First-principles data

Calculations on TaBTe (space group R3̄m, rhombohedral) with BEEF-vdW yield a mean density of states in a window of roughly ±0.2 eV centred on EF of 0.168 states/eV per atom.
Calculations on HfPd2Sn (space group Fm-3m) (on the lattice of LiPd2Sn) with PBEsol yield a mean density of states in a window of roughly ±0.2 eV centred on EF of 0.370 states/eV per atom and a Fermi-surface average of vF of 5.322 10⁵ m/s.